Simulation summary

At the PBEsol level, cubic Hf₄BP₃ (Pm-3m) shows a volume of 16.5 Å³/atom.
At the PBEsol level, orthorhombic Ti₃Sn₅ (Pmmm) shows a density of states within about 0.2 eV of the Fermi level of 0.643 states/eV per atom.
At the r2SCAN level, monoclinic ordered TaMo₀.₅W₀.₅SiC₃ (Cm) (+2.4% biaxial strain in the (001) plane, other dimensions held) shows a calculated band gap of 0.00 eV.
At the RS-DDH level, C4H8N10S8 (P-1) shows a calculated band gap of 2.24 eV.
According to PBEsol, PbTaNO2 (P4/mmm) (on the lattice of BaTaNO2) has an elastic constant C13 of 105.2 GPa, an elastic constant C33 of 405.4 GPa, an elastic constant C44 of 92.47 GPa, a Poisson's ratio (Hill average) of 0.265, a longitudinal speed of sound in a polycrystal of 5.547 km/s and a transverse speed of sound in a polycrystal of 3.136 km/s.
According to PBEsol+DMFT, Hf9Ta2NbO3 (P-3m1) has a largest lasting moment of a d shell in the paramagnet of 0.120 μB, a largest instantaneous moment of a d shell of 1.748 μB and a mass enhancement of the quasiparticles of 1.018.
At the SCAN+rVV10 level, orthorhombic Sn₃SiO (Cmcm) shows a calculated band gap of 0.00 eV.
According to MS-B86bl, YAu2SnAl (P4/nmm) has a volume of 21.2 Å³/atom.
At the HSE06 level, orthorhombic MgAgZn₂Te₄ (Ama2) (on the lattice of MgAgZn2Se4) shows a calculated band gap of 0.00 eV.
According to HSE06, trigonal Sn₃As₂Se₆ (P-31m) has a density of states within about 0.4 eV of the Fermi level of 0.134 states/eV per atom.
According to EAM (force field), tetragonal AgCu (P4/mmm) (remark: doubtful: it relaxed to a cell whose proportions differ from the given one's by over 8%) has an elastic constant C44 of 57.58 GPa, a Poisson's ratio (Hill average) of 0.349, a longitudinal speed of sound in a polycrystal of 4.527 km/s, a transverse speed of sound in a polycrystal of 2.178 km/s and an elastic Debye temperature of 298.1 K.
According to MN15-L, tetragonal Nb₃Si₂ (P4/mbm) (-3% biaxial strain in the (110) plane) has a calculated band gap of 0.00 eV.